First-principles data

monoclinic WMoTi2S2Te6 (Cm, monoclinic) by PBEsol0 (remark: doubtful: it includes the strain energy of another functional's geometry) → energy of mixing from TiMoSTe3 and TiWSTe3 in the P3m1 structure -0.755 meV/atom